crystal  symmetry  system  method  remark  result
β-RbCO<sub>2</sub>  -  (010) surface, 11.3 Å thick film  sX-LDA  -  computed energy band gap 0.00 eV
PdNi<sub>5</sub>  P-6m2  (11-20) surface, 7.6 Å thick film  vdW-DF-C09  doubtful: it includes the strain energy of another functional's geometry  γ<sub>surf</sub> 2.65 J/m2